First-principles data

compound & case & functional & remark & (σ$_{max}$ − σ$_{max}$,bulk)/σ$_{max}$,bulk, bulk pulled the same way in its primitive cell [%] \\
\hline
Ru (10-13)[1-210] STGB (hcp) & pulled perpendicular to the grain boundary at 0 K with the cross-sectional lattice fixed, 44 sites, minimum width 2.7 Å, boundaries spaced 13 Å & r2SCAN & not checked against measurements; too small to tell from the scatter between runs & -8.2 \\